Computed values

Q: What does PBE0-D3(BJ) on r2SCAN+rVV10 geometries give for the reaction Si-CH3 + H2O → Si-OH + CH4 of one molecule with one Si-CH3 bond in p-OSG (SiCOH) with 2 CH3 per 3 Si (cell composition Si27C18O45H54) (scission of one 1.83 Å bond chosen for its low-lying transition state, with 3 O and 1 C around the attacked silicon and 3 H and 1 Si around the leaving carbon, whose other bonds lie 110°, 110° and 112° from it) (remark: the glass is a bond-switching model)?
A: The theoretical gap of the cell at Γ (before the molecule comes) is 7.82 eV, the theoretical gap of the cell at Γ (with the molecule beside it, before it reacts) is 7.85 eV, the theoretical gap of the cell at Γ (at the transition state) is 7.29 eV and the theoretical gap of the cell at Γ (in the product) is 7.83 eV.